Simulation summary

## single Se atom on freestanding graphene with a pore formed by removing one C₆ ring and replacing the 6 edge atoms with O
r2SCAN+rVV10 results
remark: the atom probably desorbs more easily than it passes; assumes that the spin changes freely
ZPE correction to Ea for passing through the sheet, from the adsorbed configuration: -0.01 eV

## one F atom on free-standing monolayer h-BN with a single N vacancy, the relaxed defect's two sides differ, and one is called the upper
r2SCAN+rVV10 results
remark: only between two bound sites, not for getting free; leaving the opening costs more
zero-point correction to the barrier to pass through the sheet from where it lands (from above): -0.01 eV

## Br (one atom) on suspended Stone-Wales-defective graphene
r2SCAN+rVV10 results
remark: bonds of the sheet break open; the atom probably desorbs more easily than it passes
ZPE correction to Ea for passing through the sheet, from the adsorbed configuration: 0.03 eV